Heusler Co2MnSn, substitutional rhodium impurity at the cobalt site (RhCo), 1 out of 16
functional: r²SCAN
remark: doubtful: the average over energy may be far from the value at the Fermi level itself, and can even change the other way
spin polarisation in the vicinity of the Fermi level: -0.55 %

tetragonal Au9Mg2Mn (No. 123), neutral gold monovacancy (VAu) (site 1 of 4), 24 atoms/cell
functional: PBEsol
spin polarisation in the vicinity of the Fermi level: -16.13 %
total magnetic moment per cell: 9.184 Bohr magnetons
maximum atom-resolved spin moment: 4.226 Bohr magnetons

orthorhombic Rh5V3 (No. 38), neutral rhodium monovacancy (v_Rh) (site 2 of 3), 32 atoms/cell
functional: HSE06
spin polarisation in the vicinity of the Fermi level: 15.88 %
maximum atom-resolved spin moment: 2.069 Bohr magnetons

CuO (P42/mmc), V substituting for Cu, 1 in 16
functional: r2SCAN+D3(BJ)
spin polarisation in the vicinity of the Fermi level: 23.68 %
total magnetic moment per cell: 1.483 Bohr magnetons
maximum atom-resolved spin moment: 1.376 Bohr magnetons

Mg6MnGa2 (P-62m), (10-10) surface, 13.9 Å film
functional: PBEsol
remark: not the ground state; doubtful
spin polarisation in the vicinity of the Fermi level: -37.29 %

orthorhombic CoO8Sr4Ti (No. 65)
functional: SOGGA
spin polarisation in the vicinity of the Fermi level: -69.61 %
maximum atom-resolved spin moment: 0.706 Bohr magnetons

tetragonal Co2PtRh(100) slab (No. 119), 5.5 Å thick film
functional: optB88-vdW
remark: doubtful
spin polarisation in the vicinity of the Fermi level: -54.60 %

monoclinic Co2Se3Ti (No. 11), atomically thin sheet, layer count 1
functional: r2SCAN+rVV10
spin polarisation in the vicinity of the Fermi level: -73.89 %
maximum atom-resolved spin moment: 1.893 Bohr magnetons

TaCo2Al (Fm-3m)
functional: rMS-RPBEl
remark: doubtful
spin polarisation in the vicinity of the Fermi level: 97.95 %

tetragonal AgAl2Mn(110) slab (No. 123), 3.9 Å thick film
functional: r²SCAN
spin polarisation in the vicinity of the Fermi level: -25.07 %
maximum atom-resolved spin moment: 3.860 Bohr magnetons

Bi2NTi6, (0001)-oriented film, ~14 Å thick, indexed on the ordered crystal's axes, outermost Bi replaced by Sc
functional: BEEF-vdW
spin polarisation in the vicinity of the Fermi level: 4.48 %
maximum atom-resolved spin moment: 0.509 Bohr magnetons

Ti2Co3Ni (R-3m), Hf substituting for Ti, 1 in 8
functional: r²SCAN
spin polarisation in the vicinity of the Fermi level: -28.79 %
total magnetic moment per cell: 11 Bohr magnetons
maximum atom-resolved spin moment: 1.590 Bohr magnetons